Simulation summary

We ran r2SCAN meta-GGA on TaSiC2 [P3m1, #156] (remark: doubtful: it includes the strain energy of another functional's geometry) and found that its energy of formation is -0.08 eV per atom.